Task: estimate the PBEsol on HSE06 bands with spin–orbit coupling result for 2H-WTe2.
Answer: electron mobility averaged over all directions at 300 K 128.8 cm2/V·s, in-plane (basal) electron mobility at 300 K 137.8 cm2/V·s, electron mobility μ_e in the c direction at 300 K 110.6 cm2/V·s, direction-averaged hole drift mobility at 300 K 703.2 cm2/V·s, basal-plane μ_p at 300 K 963.3 cm2/V·s and μ_h along c at 300 K 182.9 cm2/V·s

Task: estimate the PBEsol+SOC result for SrCr2F6 (P-31m).
Answer: maximum local spin moment 3.674 μB and largest absolute orbital contribution to an atom's magnetic moment 0.038 μB

Task: estimate the DFT (LDA) result for Cu3ScAl2O6 (C2/m).
Answer: enthalpy of formation -2.4 eV/atom

Task: estimate the DFT (PBEsol) result for ordered Mg0.5Cd0.25Zn0.25Se (P-4m2) (-1% biaxial strain in the (110) plane).
Answer: wavenumber of the lowest-lying optical phonon at the Brillouin zone centre (negative if imaginary) 39.40 cm-1, one-third of the trace of the high-frequency dielectric tensor 5.972 and n_avg (long-wavelength limit, mean over directions) 2.444

Task: estimate the PET-OMat-S (machine-learned potential) result for BiAuTe2 (R-3m).
Answer: atomic volume 41 Å³ per atom

Q: What does PBEsol+D3(BJ) give for SrAuZn2Ga (Imm2)?
A: The atomic volume is 19 Å³ per atom.

Q: What does DFT (PBEsol) give for Ag3AuS2 (R32)?
A: The wavenumber of the lowest-lying optical phonon at the Brillouin zone centre (negative if imaginary) is 41.58 cm-1, the one-third of the trace of the high-frequency dielectric tensor is 9.149 and the n_avg (long-wavelength limit, mean over directions) is 3.025.

Task: estimate the hybrid DFT (HSE06) result for SrSnSe2 (R-3m).
Answer: calculated VBM–CBM gap 1.6 eV

Q: What does DFT (r2SCAN) give for SrCuIn3 (I4mm) (on the lattice of LaCuIn3)?
A: The phonon contribution to the basal-plane electrical resistivity at 300 K is 10.32 μΩ cm, the phonon-limited electrical resistivity ρ_c at 300 K is 11.49 μΩ cm, the electron-phonon coupling parameter is 0.336 and the electron mean free path at 300 K is 13.38 nm.

Q: What does DFT (LDA) give for CaScSe2 (P4/mmm)?
A: The enthalpy of formation is -1.9 eV/atom.

Q: What does PET-OMAD-S (machine-learned potential) give for Hf2N2S (P63/mmc)?
A: The wavenumber of the lowest-lying optical phonon at the Brillouin zone centre (negative if imaginary) is 50.85 cm-1, the κ_l,avg (300 K) is 21.73 W/m·K, the in-plane (⊥ c) lattice thermal conductivity at 300 K is 27.41 W/m·K, the κ_L along the c axis at 300 K is 10.36 W/m·K and the mean phonon thermal conductivity κ_ph at 300 K, excluding phonon-isotope scattering is 22.06 W/m·K.

Q: What does PET-OMAD-S (machine-learned potential) give for ordered Cd0.4Hg0.4Zn0.2Se (Cm) (+1.5% biaxial strain in the (001) plane, other dimensions held) (remark: without LO-TO splitting)?
A: The top zone-centre optical mode is 197 cm-1.